## Li2 O6 Os1 Sr1 in Fm-3m
r2SCAN meta-GGA results
E_f: -1.51 eV/atom

## Ag2 Ba1 Hf1 S4 in I222
HSE06 hybrid DFT results
computed energy band gap: 1.72 eV

## In4 O9 Sr3 in R3, at the lattice parameters of Sr3Lu4O9
TASK results
computed energy band gap: 3.07 eV

## Cd2 O1 S1 in P-4m2
GGA-PBEsol results
remark: doubtful: the cell and its end members may not have kept one structure
energy of mixing ΔE_mix (reference states: CdS and CdO, both in space group F-43m): 52.61 meV per atom

## Al3 Co5 in Im-3m
GGA-PBEsol results
elastic stiffness c44: 130.2 GPa
max. atomic spin moment ms: 1.679 μ_B
Poisson's ratio νH in the Hill approximation: 0.333
vL (polycrystal): 6.402 km s⁻¹
vt (polycrystal): 3.204 km s⁻¹
θD^el: 479.8 K

## Ag1 In1 Mg1 Se3 in Cm
r2SCAN meta-GGA results
theoretical density: 4.869 g cm⁻³
average distance from each atom to its closest neighbor: 2.576 Å
lattice parameter along the a axis: 14.13 Å
lattice constant b: 4.253 Å
c lattice constant: 6.074 Å
β (conventional cell): 115.2 degrees

## δ-YH2 in Fm-3m
optB88-vdW results
E_f: -0.78 eV/atom
measured: formation enthalpy = -221.8 kJ/mol (cubic, 298 K)

## Pt1 Si1 Ti1 in P63mc
r2SCAN meta-GGA results
remark: without LO-TO splitting
top zone-centre optical mode: 339 cm^-1

## ordered Hg0.5Cd0.5Se0.75Te0.25 in Pm, biaxial ε∥ = +0.75%, (100) plane
r2SCAN meta-GGA results
remark: without LO-TO splitting
top zone-centre optical mode: 181 cm^-1

## Ga2 N1 P1 in Pmm2
GGA-PBEsol results
lowest ω_opt(Γ) (< 0 if imaginary): 77.58 cm^-1

## Ba1 H3 I1 Sr1 in C2/m
r2SCAN meta-GGA results
static dielectric constant ε0: 11.9

## ordered Sr0.5Ca0.5I2 in P2/m, +2% biaxial (100) strain at constant perpendicular cell length
rev-vdW-DF2 results
remark: without LO-TO splitting
top zone-centre optical mode: 181 cm^-1

## Br2 C1 Y2 in R-3m, strained +3.6% in shear between [11-20] and [0001]
HSE06+D3 results
computed energy band gap: 1.62 eV

## K1 S1 Tl1 in P21/m
RPA@r2SCAN results
E_f: -0.89 eV/atom

## Al2 Mo5 Pt1 in P-4m2
GGA-PBEsol results
ρ(300 K): 80.7 μΩ·cm

## Ir1 Pt1 Rh2 in I4/mmm
DFT-LDA results
average DOS within approximately ±0.2 eV of the Fermi level: 1.190 states/eV per atom
average electron speed at the Fermi level: 4.468 10⁵ m/s